First-principles data

[r²SCAN+rVV10] orthorhombic BaCl2: theoretical density = 3.99 g/cm^3, energy relative to the most stable decomposition products = -1479 meV per atom, cohesive energy per atom = 4.65 eV atom⁻¹ [experimental value: density 3.9 g/cm³ (given as relative density), cohesive energy 1282 kJ/mol (298 K, standard enthalpy of atomisation)]
[DFT (r2SCAN)] AgPd2Sn (space group Fm-3m): theoretical density = 10.92 g/cm^3, energy relative to the most stable decomposition products = 18 meV per atom, cohesive energy per atom = 3.96 eV atom⁻¹, total DOS at the Fermi energy = 0.36 per eV per atom